Computed values

Ca2TeSe (R-3m) | r²SCAN+rVV10 | gravimetric heat capacity at constant volume (298 K) 0.334 J g⁻¹ K⁻¹
Co2B2O5 (P-1) | r²SCAN+U | gravimetric heat capacity at constant volume (298 K) 0.649 J g⁻¹ K⁻¹